amorphous InGaZnO4 with a low mass density of 5.24 g cm⁻³, O atom (of a hydroxyl; neighbours Zn at 1.90 Å (which has 4 O), In at 2.14 Å (5 O); H at 0.972 Å; 0.97 Å from the defect) at interstitial H (charge +1; as a hydroxyl; nearest metals Zn at 2.5 Å, In at 2.7 Å, Zn at 3.0 Å, Zn at 3.1 Å and Ga at 3.4 Å), broadened by 1 eV, energy scale aligned to the experimental peak of ZnO | LAK with a full core hole on r²SCAN geometries (remark: not checked against measurements; a learned potential made the glass; includes a lasting rearrangement of the glass) | peak cross-section of the O K-edge absorption (1st of 2 peaks) 1.26 Mb | peak cross-section of the O K-edge absorption (2nd of 2 peaks) 0.41 Mb
amorphous indium gallium oxide with an atomic In:Ga ratio of 1:5, O atom (bonded to 1 In and 2 Ga; 3.66 Å from the defect) at interstitial H (charge -1; as a hydroxyl; nearest metals Ga at 2.2 Å, Ga at 2.4 Å, In at 2.7 Å, In at 3.0 Å and Ga at 3.2 Å) | DFT-r2SCAN (remark: such values missed their lab check; a learned potential made the glass; metals trap two of the electrons, and in HSE06 such forms are almost never as stable as charge +1; includes a lasting rearrangement of the glass) | quadrupole coupling C_Q of ¹⁷O 4.81 MHz | field-gradient asymmetry η 0.60
borophosphosilicate glass with three B and two P to 14 Si (modelled as Si28B6P4O75), reaction Si-O + HBr → Si-Br + H-O of one molecule with one Si-O bond, at one 1.62 Å bond picked for a low transition state, with the attacked Si bonded to 4 O, and the leaving O to 2 Si at an angle of 137° to the bond | r²SCAN on r²SCAN+rVV10 geometries (remark: not checked against measurements; the glass is a bond-switching model) | energy of the molecule beside the bond before it reacts (relative to the free gas and the empty glass) -0.10 eV
Si(111)-CH3 with 100 % atop coverage of the top Si atoms, one impact of a neutral 25 eV Ar atom, 0° incidence (along the normal), aimed 0.1 Å from the top Si atom, passing an H 2.3 Å above the top at 0.96 Å and another H 2.3 Å above the top at 0.99 Å, slab temperature 0 K | r²SCAN molecular dynamics (remark: one trajectory, not a mean) | kinetic energy of the atoms that stay (at the run's end, after 366 fs) 4.41 eV | gain in potential energy (at the run's end, after 366 fs) 10.15 eV | energy carried off by the damping that stands for the surrounding solid (at the run's end, after 366 fs) 10.25 eV
hydroxylated cubic bixbyite Y2O3(111) with 3.1 bridging OH groups per nm², reaction O-H* + Ti(NMe2)4 → O-Ti(NMe2)3* + HNMe2 (first ligand exchange), lateral cell area of 1.94 nm² | rev-vdW-DF2//r²SCAN+rVV10 (remark: not checked against measurements; other bonds change too) | adsorption energy before reaction (negative if bound) -1.75 eV
Mn diffusion along the Σ7 (21-30)[0001] symmetric tilt grain boundary in hcp Ru | RPBE (remark: the same calculation in r2SCAN missed its lab check) | activation energy including any defect formation (along [0001]) 2.09 eV | activation energy including any defect formation (along [4-510]) 3.20 eV
layer of atomic H on the Si-terminated hexagonal MoSi2(10-11) surface, 9.8 H atoms per nm² | r²SCAN+rVV10 on rescaled rev-vdW-DF2 geometries (remark: the same calculation in rev-vdW-DF2 missed its lab check on pure metals) | mean adsorption energy per H atom (H taken from gaseous ½ H2, negative if exothermic) -0.34 eV
amorphous In-Ga-Zn oxide (In:Ga:Zn = 3:2:1), In atom (bonded to 6 O; 3.73 Å from the defect) at an O vacancy (charge +2; the missing O was bonded to 1 In and 2 Ga; nearest metals In at 2.2 Å, Ga at 2.4 Å, Ga at 3.2 Å, In at 3.7 Å and Ga at 3.8 Å) | LAK on r²SCAN geometries (remark: such values missed their lab check, which had only other elements; a learned potential made the glass) | quadrupole coupling C_Q of ¹¹⁵In 201 MHz
amorphous indium gallium oxide with an atomic In:Ga ratio of 1:2, In atom (bonded to 6 O at 2.07 to 2.54 Å), quenched, defect-free, sample ID 6 | DFT-r2SCAN (remark: such values missed their lab check, which had only other elements; a learned potential made the glass) | quadrupole coupling C_Q of ¹¹⁵In 287 MHz | field-gradient asymmetry η 0.55
isolated Sb atom adsorbed at the B-type ledge of Au(111) (triangular microfacet geometry) | RPBE (remark: not checked against measurements) | adsorption energy at the step's foot, from the free atom (negative if bound) -2.851 eV
monolayer H-MoTe2 on a polar monolayer of α-In2Se3, 2×2 on √3×√3 cells, rotated by 30°, the polar layer strained to fit, the polar layer's dipole away from H-MoTe2, which lies on its sixfold side | r²SCAN+rVV10 (remark: not checked against measurements; rough, as the gap is nearly or fully closed) | electrostatic potential step (vacuum above minus below) -0.866 V
hydrogen interstitial (H_i) in amorphous In-Nb oxide with In:Nb = 5:1 | HSE06 (relaxed in HSE06) (remark: a learned potential made the glass; not checked against measurements; the RPA puts such levels lower in energy; single trapped electrons weren't searched, and may be lower in hybrids) | standard deviation over sites of the transition level (+1/-1, counting only the hydride at -1) 0.19 eV
alumina (Al2O3), primary knock-on aluminum atom, corundum structure, PKA coordinated by 6 O, 190-atom supercell, T = 0 K, recoil direction about 3° from [000-1] and 61° from the direction to a bonded neighbor, impact parameter 0.2 Å with the Al atom 3.8 Å ahead | r²SCAN molecular dynamics (remark: this method missed its lab check in oxides; from the kinematics of one head-on collision with a free atom) | minimum Xe ion energy to give the threshold recoil (for any lasting damage) 26.5 eV | minimum electron energy to give the threshold recoil (for any lasting damage) 160 keV
non-crystalline In–Ga–Zn oxide with [In]:[Ga]:[Zn] = 1:1:2, Zn atom (bonded to 4 O; to 3 O without the defect; 3.40 Å from the defect) at an O vacancy with one H 2.4 Å away (charge -1; as H on metal; the missing O was bonded to 1 In, 1 Ga and 2 Zn; the metals nearest to the vacant site are Zn at 1.5 Å, Zn at 1.6 Å, In at 2.0 Å, Ga at 3.0 Å and Ga at 3.6 Å) | HSE06 on r²SCAN geometries (remark: such values missed their lab check; a learned potential made the glass; it may ionize in a larger cell; metals trap two of the electrons, and in HSE06 such forms are almost never as stable as charge +1; includes a lasting rearrangement of the glass) | quadrupole coupling C_Q of ⁶⁷Zn -24.2 MHz
the reaction CuH* + H* → Cu* + H2* on Al/Cu-terminated θ-CuAl2(101) | optB88-vdW//rev-vdW-DF2 (remark: this method puts whole depositions too far uphill) | reaction energy (each species adsorbed separately) 0.26 eV
amorphous form of Ga2O3, O atom (bonded to 3 Ga at 1.88 to 1.92 Å), quenched, defect-free, sample ID 7 | HSE06 on r²SCAN geometries (remark: such values missed their lab check; a learned potential made the glass) | quadrupole coupling C_Q of ¹⁷O 6.54 MHz